{"formula": "beta-GaTe", "xc": "HSE06+D3", "formation energy [eV per atom]": -0.40, "measured": "GaTe (C2/m): formation enthalpy = -78.8 kJ/mol, or -0.40835 eV/atom (298 K, calorimetry)"}
{"formula": "LiAsTeO₆(1 0 0)", "sg": "No. 102", "xc": "r2SCAN+rVV10", "semilocal ionisation energy [eV]": 8.67, "semilocal electron affinity [eV]": 7.10}